Calculated properties

zinc-blende indium monophosphide, C-vacancy pair (C(P)–V(P)), q = 0, point group C1
functional: HSE06 at r²SCAN's lattice
average C–In bond length (3 bonds of the defect C, 64-site supercell, single k-point): 2.211 angstrom